First-principles data

According to r2SCAN+rVV10//rev-vdW-DF2, adsorbed COOH on Rh(211) with preadsorbed CO at 9.4 per nm² (A = 1.07 nm²) (remark: the same calculation in rev-vdW-DF2 missed its lab check on clean surfaces; the layer rearranges into a higher form than its reference, and a lower one may exist; the slab's lower magnetic state isn't used) has a formation energy (against H2O(g), CH4(g) and H2(g)) of 1.65 eV and a change in adsorption energy from the clean surface (positive if weaker) of 0.60 eV. At the optB88-vdW//rev-vdW-DF2 level, Hf(HCl)Cp2NCl adsorbed on Hf/N-terminated HfN(100) (remark: the same calculation in rev-vdW-DF2 missed its lab check; some starts fell apart, so it may be short-lived) shows a formation energy (against Hf(s), CH4(g), HCl(g), NH3(g) and H2(g)) of 5.46 eV.